ZrTi2GeO8 in Cm by hybrid DFT (HSE06) => calculated smallest direct gap 4.481 eV
ordered Cs$_{0.5}$Na$_{0.5}$Br in No. 129 by N12-SX => calculated smallest direct gap 5.173 eV